Computed values

Compound & Case & Method & Remark & Distance from Pd to Ge (the nearest Ge) [Å] & Distance from Pd to Ge (the 2nd nearest Ge) [Å] & Distance from Pd to Ge (the 3rd nearest Ge) [Å] & Distance from Pd to Ge (the 4th nearest Ge) [Å] \\
\hline
zinc blende Ge0.5Si0.5 & Pd substitutional on Si, ordered model, charge q = 0 & r2SCAN & rough, as its electronic state depends on the k-points & 2.40 & 2.40 & 2.41 & 2.43 \\